HSE06@PBE gives rhombohedral thallium arsenic selenide (R3m) (+2.25% uniaxial strain parallel to [1-100]) a calculated band gap of 0.82 eV. Measurements on unstrained Tl3AsSe3 (R3m) find a band gap of 1.3 eV.
DFT (LDA) predicts that Cu4ZnCdSi2S4Se4 (P1) (+1% uniaxial strain along [010], other dimensions held) has a calculated band gap of 0.83 eV.
DFT-PBEsol gives orthorhombic La3Ag2NiGa2Sn (Ima2) a calculated band gap of 0.00 eV.
mTASK gives monoclinic Ca2MoO5 (C2) (ε_biax = -2.25% in the (001) plane, all other strains zero) a calculated band gap of 4.02 eV.
MGGAC predicts that trigonal Co2AlSn2 (P-3m1) (-1% (10-10) biaxial strain) has a calculated band gap of 0.00 eV.
DFT-r2SCAN predicts that trigonal V3NbAl2N2 (P3m1) (+1.5% (11-20) biaxial strain) has a calculated band gap of 0.00 eV.
DFT-HSE06 gives tetragonal TiTaRu2Al4 (P4mm) a calculated band gap of 0.00 eV.
DD-RSH-CAM gives cubic NaBaTiBiO6 (F-43m) (ε_biax = +1% in the (001) plane, all other strains zero) a calculated band gap of 2.92 eV.
HSE06+D3(BJ) predicts that monoclinic BiAsTe3 (C2/m) has a calculated band gap of 0.23 eV.
DFT-HSE06 gives trigonal Ti3Si5C8 (P3m1) (in the unit cell of Zr3Si5C8) a calculated band gap of 1.60 eV.
DFT-HSE06 predicts that monoclinic MgAgGaTe3 (Cm) has a calculated band gap of 1.02 eV.
DFT-r2SCAN predicts that a 2D slab of MoSn3Se8 (remark: not the ground state) has a calculated band gap of 0.00 eV.